{"compound": "diamond (carbon)", "system": "aluminum–boron complex (AlC–BC), charge -1, spin 1/2, about C3v symmetry, nucleus: C with 1 B at 1.54 Å and 3 C at 1.54 Å, 1.54 Å from the atom with the most spin, mean of 3 alike", "method": "r2SCAN on HSE06 geometries", "remark": "in a test radical the isotropic part was over 25% off the all-electron value", "¹³C isotropic hyperfine parameter a_iso [MHz]": -9.62, "axial component b of the carbon-13 hyperfine tensor (A∥ = a + 2b) [MHz]": 2.81}